Calculated properties

Crystal  Space group  Method  Result
cuspidine-type Pr4Ga2O9  -  r2SCAN  n-type DOS effective mass 0.49 m_0; conduction band effective density of states Nc at 300 K 8.7e+18 per cm³; gap to the next-higher conduction band 0.82 eV; effective hole mass 11 m_0; mh* (DOS) 9.5 m_0; effective density of states in the valence band at 300 K 7.4e+20 per cm³
K2Mg2Ge2O7  P-31m  r2SCAN  n-type DOS effective mass 0.42 m_0; conduction band effective density of states Nc at 300 K 6.8e+18 per cm³; gap to the next-higher conduction band 2.50 eV; effective hole mass 3.4 m_0; mh* (DOS) 6.1 m_0; effective density of states in the valence band at 300 K 3.8e+20 per cm³
TlPdF3  Pm-3m  r2SCAN  n-type DOS effective mass 2.3 m_0; conduction band effective density of states Nc at 300 K 8.5e+19 per cm³; splitting between the lowest CB and the next like-spin CB 0.88 eV; effective hole mass 0.97 m_0; mh* (DOS) 9.7 m_0; effective density of states in the valence band at 300 K 7.5e+20 per cm³
K7SrGd2B15O30  R32  r2SCAN  n-type DOS effective mass 0.58 m_0; conduction band effective density of states Nc at 300 K 1.1e+19 per cm³; splitting between the lowest CB and the next like-spin CB 0.47 eV; spin splitting between the conduction band edges 0.01 eV; effective hole mass 3.6 m_0; mh* (DOS) 6.8 m_0
CsYMgS3  Cmcm  r²SCAN+rVV10  n-type DOS effective mass 2.2 m_0; conduction band effective density of states Nc at 300 K 8.3e+19 per cm³; gap to the next-higher conduction band 0.28 eV; effective hole mass 3.1 m_0; mh* (DOS) 6.6 m_0; effective density of states in the valence band at 300 K 4.2e+20 per cm³
Hg3Se2F2  I213  r2SCAN  n-type DOS effective mass 0.27 m_0; conduction band effective density of states Nc at 300 K 3.5e+18 per cm³; gap to the next-higher conduction band 1.21 eV; effective hole mass 3.5 m_0; mh* (DOS) 12 m_0; effective density of states in the valence band at 300 K 1e+21 per cm³
RbPaO2S  P4mm  r2SCAN  n-type DOS effective mass 10 m_0; conduction band effective density of states Nc at 300 K 8.2e+20 per cm³; gap to the next-higher conduction band 0.01 eV; effective hole mass 1.2 m_0; mh* (DOS) 2.8 m_0; effective density of states in the valence band at 300 K 1.2e+20 per cm³
Li2SiF6  P321  r2SCAN  n-type DOS effective mass 0.66 m_0; conduction band effective density of states Nc at 300 K 1.3e+19 per cm³; gap to the next-higher conduction band 2.20 eV; effective hole mass 19 m_0; mh* (DOS) 19 m_0; effective density of states in the valence band at 300 K 2.1e+21 per cm³
InI  Cmcm  r²SCAN+rVV10  n-type DOS effective mass 0.43 m_0; conduction band effective density of states Nc at 300 K 7e+18 per cm³; gap to the next-higher conduction band 0.87 eV; effective hole mass 0.25 m_0; mh* (DOS) 0.49 m_0; effective density of states in the valence band at 300 K 8.6e+18 per cm³
LiCa2NpSe4  P2/m  r²SCAN+rVV10  n-type DOS effective mass 0.31 m_0; conduction band effective density of states Nc at 300 K 4.4e+18 per cm³; splitting between the lowest CB and the next like-spin CB 1.14 eV; spin splitting between the conduction band edges 0.46 eV; effective hole mass 0.53 m_0; mh* (DOS) 1.5 m_0
lautarite (Ca(IO3)2)  -  r2SCAN  n-type DOS effective mass 4.7 m_0; conduction band effective density of states Nc at 300 K 2.5e+20 per cm³; gap to the next-higher conduction band 0.00 eV; effective hole mass 3.3 m_0; mh* (DOS) 3.4 m_0; effective density of states in the valence band at 300 K 1.6e+20 per cm³
Tl6TeS2  P31m  r²SCAN+rVV10  n-type DOS effective mass 1.6 m_0; conduction band effective density of states Nc at 300 K 5e+19 per cm³; gap to the next-higher conduction band 0.48 eV; effective hole mass 0.50 m_0; mh* (DOS) 2.2 m_0; effective density of states in the valence band at 300 K 8.3e+19 per cm³